Calculated properties

crystal	space group	system	method	result
VO[BO₂(OH)₂]	#2	-	r²SCAN+U+rVV10	crystallographic density Dx 2.62 g cm⁻³; E_hull (compound itself excluded from the hull) 63 meV/atom
BaMgO₂	#152	-	r²SCAN+rVV10	crystallographic density Dx 4.79 g cm⁻³; E_hull (compound itself excluded from the hull) 69 meV/atom; E_coh 5.29 eV/atom
Rb₃Sr₅Ru₄MoRe₃O₃₂	#81	-	r2SCAN	crystallographic density Dx 4.95 g cm⁻³; E_hull (compound itself excluded from the hull) 15 meV/atom; E_coh 5.25 eV/atom
Mo₂N₃	#193	nonmagnetic calculation	r²SCAN+rVV10	crystallographic density Dx 7.31 g cm⁻³; E_coh 5.84 eV/atom; density of states at the Fermi level 0.045 per eV per atom
ScMoGe	#189	-	r2SCAN	crystallographic density Dx 6.76 g cm⁻³; E_hull (compound itself excluded from the hull) 167 meV/atom; E_coh 4.96 eV/atom; density of states at the Fermi level 0.51 per eV per atom
Ba₂BiRuO₆	#194	-	r2SCAN	crystallographic density Dx 7.03 g cm⁻³; E_hull (compound itself excluded from the hull) 26 meV/atom; E_coh 4.99 eV/atom
Y4Si2O7N2	P21/c	-	r2SCAN	crystallographic density Dx 4.56 g cm⁻³; E_hull (compound itself excluded from the hull) 15 meV/atom; E_coh 6.87 eV/atom
ordered SrGa₀.₅Al₀.₅	#194	-	r²SCAN+rVV10	crystallographic density Dx 3.22 g cm⁻³; E_coh 3.04 eV/atom
ScZr₂NbC₂N₂	#166	-	r2SCAN	crystallographic density Dx 6.48 g cm⁻³; E_hull (compound itself excluded from the hull) -10 meV/atom; E_coh 7.32 eV/atom; density of states at the Fermi level 0.21 per eV per atom
Mn₂Cu	#12	-	r2SCAN	crystallographic density Dx 7.18 g cm⁻³; E_hull (compound itself excluded from the hull) 168 meV/atom; E_coh 3.40 eV/atom; density of states at the Fermi level 0.57 per eV per atom
Hg₂Zn₅Al₂Se₆S₄	#115	-	r²SCAN+rVV10	crystallographic density Dx 5.24 g cm⁻³; E_hull (compound itself excluded from the hull) 104 meV/atom; E_coh 3.16 eV/atom
Ba2Ti3NbAs4O2	Cmmm	-	r2SCAN	crystallographic density Dx 5.69 g cm⁻³; E_hull (compound itself excluded from the hull) 53 meV/atom; E_coh 5.18 eV/atom; density of states at the Fermi level 0.28 per eV per atom